First-principles data

rhombohedral LiMg2Hf4B12H (space group R3m, no. 160) by r²SCAN -> E_form -0.72 eV per atom
cubic MgO (100) surface (space group Fm-3m, no. 225), sites: 1 by the study of adsorption in the RPA (on RPBE's orbitals and r2SCAN's structures) -> fluorine adsorption energy in the random phase approximation 2.00 eV
orthorhombic MgIn8 (space group Immm, no. 71) by r2SCAN+rVV10 -> magnetic moment 0.00 μ_B/atom
orthorhombic LaTa3O9 (space group Pnma, no. 62) by HSE -> calculated minimum direct band gap 4.34 eV
Ba8Ta7O24 (space group P-3m1) by r²SCAN -> volumetric mass density 8.30 g/cm³, decomposition energy (negative if stable) 13 meV/atom, cohesive energy per atom 6.85 eV per atom, N(EF) 0.11 per eV per atom
trigonal InSnNb2S4 (space group P-3m1, no. 164) by r2SCAN+rVV10 -> E_form -0.98 eV per atom
trigonal BaCa2O3 (space group P-3m1, no. 164) by r²SCAN -> conduction-band density of states effective mass 1.46 m_0, hole density-of-states effective mass 1.62 m_0, minimum energy separation to the next conduction band for states near the CBM 2.39 eV, electron effective mass in the lightest direction 0.51 m_0, heaviest principal electron mass 1.00 m_0, magnitude of the exchange splitting of the conduction band edge 0.00 eV
monoclinic AgTaO3 (space group C2/m, no. 12) by HSE -> magnetic moment 0.00 μ_B/atom
rhombohedral Ba9Pd6O2 (3-1-21) surface (space group R-3, no. 148) by GGA-PBEsol -> electron work function 2.40 eV
orthorhombic Co4Ir5 (space group Immm, no. 71) by r²SCAN -> V/N 12.9 Å^3/atom
tetragonal Mo3As (001) surface (space group P4/nmm, no. 129) by r²SCAN -> surface energy per unit area 0.25 J/m2
orthorhombic LiInO2 (space group Pmm2, no. 25) by r²SCAN -> magnetic moment 0.00 μ_B/atom
triclinic Cd3(BO3)2 (space group P-1, no. 2) by r²SCAN -> E_form -1.92 eV per atom
cubic Y2O3 (space group Ia-3) by r²SCAN -> volumetric mass density 5.02 g/cm³, decomposition energy (negative if stable) -550 meV/atom, cohesive energy per atom 7.22 eV per atom [experiment: density 5.03 g/cm³ (cubic, theoretical density), cohesive energy 7.257 eV per atom (heats of formation)]
rhombohedral Yb4Al2Sb2Se3 (space group R-3m, no. 166) by r²SCAN -> incompressibility 53 GPa
rhombohedral Pt2Au3 (space group R-3m, no. 166) by r²SCAN -> elastic shear modulus 36 GPa, Young's modulus 101 GPa
hexagonal WRe4C3 (space group P63/mmc, no. 194), Cu as a dilute alloying solute by r²SCAN -> copper heat of solution 2.09 eV, solution energy of Cu at the solubility limit 2.09 eV, Cu-induced volume change per dopant atom -1.3 Å³, solution enthalpy difference (at saturation minus from the element) 0.00 eV
H-type La2Si2O7 (space group P-1) by r²SCAN -> E_form -3.49 eV per atom
rhombohedral Y6BiTe7I7 (space group R32, no. 155) by r2SCAN+D4 -> E_form -1.45 eV per atom
HfCoSi (space group Pnma), (201) surface by r²SCAN -> surface energy per unit area 2.40 J/m2
monoclinic InVO2F4 (space group P2/c, no. 13) by r2SCAN+rVV10 -> magnetic moment 0.00 μ_B/atom
cubic Lu2Ac3Al3O12 (space group Ia-3d, no. 230), face: (0 0 1) by r²SCAN -> surface energy γ of the (001) face with its energetically favored termination 1.22 J/m2
InGaAl2Te6 (space group P1) by HSE -> calculated minimum direct band gap 1.45 eV, calculated Eg (with SOC) 1.21 eV, volumetric mass density 4.94 g/cm³, decomposition energy (negative if stable) 20 meV/atom
trirutile-type NiTa2O6 by HSE -> calculated E_gap 4.44 eV